1. delafossite CuGaO2, +2.4% uniaxial strain along [0001]: DFT-PBEsol (remark: doubtful) κ_L perpendicular to c at 300 K 20.05 W/(m K), c-axis lattice thermal conductivity at 300 K 37.76 W/(m K)